First-principles data

| compound | case | method | computed minimum direct energy gap [eV] |
|---|---|---|---|
| indium monotelluride | two-dimensional crystal | r²SCAN+D3(BJ) | 2.031 |
| hafnium diselenide | two-dimensional crystal, bilayer, parallel stacking, Se above subsurface Se | HSE06+D3(BJ)-ATM | 2.202 |
| Bi2SSe2 | two-dimensional crystal, 2L, parallel, top-layer Se over bottom-layer Bi | PBE+D3(BJ) | 0.671 |
| GaS | sheet, two layers, parallel, S over Ga | HSE06@PBE | 3.016 |
| InGaSe2 | two-dimensional crystal | HSEsol | 2.502 |
| indium monoselenide | two-dimensional crystal, bilayer, one layer rotated by 180°, Se directly above Se | DFT-HSE06 | 2.035 |
| Ga2TeSe | two-dimensional crystal, double layer, interlayer rotation 180°, Se at the Ga top site | PBE+D3(BJ) | 0.958 |
| gallium(II) selenide | two-dimensional crystal, 2L, parallel, top-layer Se over bottom-layer Ga | DFT (LDA) | 1.601 |